Relaxed structures from a DFT study of the reaction NiCp(NO)* → Ni(Cp)* + NO* on Al/Ni-terminated NiAl(110) precovered with 22.4 Ni per nm²

They can include metastable forms and reference structures, such as a clean host or a free molecule. Learned potentials proposed many of the starting structures, and made any amorphous part.

A slab (Al32Ni53, net moment 8.7 μB), relaxed in rev-vdW-DF2 with the first 32 atoms held:
85
Lattice="9.9787 0 0 -3.3262 9.408 0 0 0 25" pbc="T T F"
Ni 0 0 6
Al 2.495 0 6
Ni 4.989 0 6
Al 7.484 0 6
Al -0.832 2.352 6
Ni 1.663 2.352 6
Al 4.158 2.352 6
Ni 6.652 2.352 6
Ni -1.663 4.704 6
Al 0.832 4.704 6
Ni 3.326 4.704 6
Al 5.821 4.704 6
Al -2.495 7.056 6
Ni 0 7.056 6
Al 2.495 7.056 6
Ni 4.989 7.056 6
Al 0.832 1.176 8.037
Ni 3.326 1.176 8.037
Al 5.821 1.176 8.037
Ni 8.316 1.176 8.037
Ni 0 3.528 8.037
Al 2.495 3.528 8.037
Ni 4.989 3.528 8.037
Al 7.484 3.528 8.037
Al -0.832 5.88 8.037
Ni 1.663 5.88 8.037
Al 4.158 5.88 8.037
Ni 6.653 5.88 8.037
Ni -1.663 8.232 8.037
Al 0.832 8.232 8.037
Ni 3.326 8.232 8.037
Al 5.821 8.232 8.037
Ni 9.973 0.002 10.011
Al 4.162 2.37 10.027
Ni 6.655 2.359 10.026
Al 5.809 4.701 10.038
Al -2.467 7.062 10.007
Al -0.832 9.366 10.018
Al 7.488 0.011 10.066
Al 9.143 2.344 10.068
Ni 1.683 2.374 10.069
Ni -1.625 4.733 10.065
Al 0.848 4.716 10.074
Ni 3.339 4.712 10.148
Al 2.488 7.043 10.072
Ni 4.96 7.021 10.085
Ni 1.645 9.364 10.077
Ni 0.007 7.04 10.201
Ni 3.34 1.116 11.875
Ni 6.736 5.892 11.884
Al 0.857 1.147 12.004
Al 5.792 1.18 12.004
Ni 0.011 3.547 12.003
Ni 5 3.523 12.03
Al 7.496 3.571 12.012
Ni 1.663 5.894 12.027
Ni -1.652 8.18 12.002
Ni 3.309 8.227 12.008
Al 5.836 8.228 11.995
Ni 8.318 1.183 12.154
Al 2.502 3.435 12.265
Al 4.235 5.938 12.417
Al 0.823 8.215 12.485
Al -0.809 5.846 12.748
Ni 6.572 2.449 13.877
Ni -3.159 9.275 13.909
Ni 2.322 0.706 14.004
Ni 4.338 1.839 13.992
Ni 1.126 4.487 14.015
Ni 6.239 4.691 13.97
Ni 6.622 6.964 14
Ni 6.158 0.163 14.088
Ni 0.452 2.204 14.089
Ni 8.627 3.655 14.097
Ni 3.87 4.201 14.096
Ni 2.571 7.072 14.108
Ni 4.687 8.274 14.078
Ni -1.226 7.822 14.34
Ni 8.343 1.198 14.612
Ni 0.826 8.817 14.788
Ni 4.622 6.164 14.993
Ni 0.497 6.456 15.011
Ni 2.415 2.803 15.131
Ni -1.748 5.663 15.074
Ni 2.498 5.275 15.739
